{"compound": "Tl2Pd3Ca", "space_group": "P6mm", "method": "r²SCAN", "smallest principal value of the phonon-limited resistivity tensor at 300 K [μΩ·cm]": 3.88}
{"compound": "zinc-blende MgS", "method": "r2SCAN+rVV10", "highest piezoelectric coupling k² for thickness-longitudinal vibration [%]": 2.5, "largest d33 over all crystal orientations [pC/N]": 6.0, "piezoelectric coefficient e33 along the direction of its maximum [C/m²]": 0.38, "piezoelectric voltage coefficient g33 along the direction of its maximum [mV m/N]": 102.8, "piezoelectric d coefficient for hydrostatic loading [pC/N]": 0.0, "largest shear piezoelectric strain constant [pC/N]": 10.4}